According to GGA-PBEsol, Pd2AuTe6 (space group P-31m) (P-31m order with 33% unlike pairs) has a cell volume per atom of 24 Å3/atom.